Calculated properties

At the r2SCAN+rVV10 level, one Xe atom in densified a-SiO$_{2}$ (closest guest–host pair Xe···O at 2.68 Å, in one cell's bottleneck, bounded by a ring of 9 Si plus 9 O and centred 1.83 Å from the nearest atom of the glass without the guest) (remark: the glass is a bond-switching model) shows a length of the hop over the barrier of 5.0 Å, a largest net move of an atom of the glass in the hop over the barrier of 1.1 Å, a barrier of that single hop from its shallower side (at coarser settings) of 0.72 eV and a barrier of that single hop from its deeper side (at coarser settings) of 3.94 eV.